compound & space group & method & formation enthalpy [eV atom⁻¹] \\
\hline
Pa₂S₅Tl & I4/mcm & r2SCAN+rVV10 & -1.62 \\
Ta3Nb2Al & Cmmm & r2SCAN & -0.11 \\